Calculated properties

According to PBEsol, Lu2Ta5V3Fe20 (space group I-4m2) has an average volume per atom of 12.6 Å³ per atom.
According to r2SCAN, tetragonal Cr3 Ge2 Tb3 Te2 (space group P4mm) has an average volume per atom of 23.0 Å³ per atom.
According to r2SCAN+U, monoclinic La1 Ni1 O2 (space group C2/m) has an average volume per atom of 18.1 Å³ per atom.
At the r2SCAN level, tetragonal Al5 Au1 Si4 (space group P-4m2) shows an average volume per atom of 19.5 Å³ per atom.